DFT results

c-ZrO₂; GW (G0W0 from PBE); computed band gap 4.69 eV [lab value: band gap 5.8 eV (cubic fluorite, indirect)]
PbHgTe2 (space group R3m), +1.2% biaxial strain in the (0001) plane; HSE06@PBE; computed band gap 0.90 eV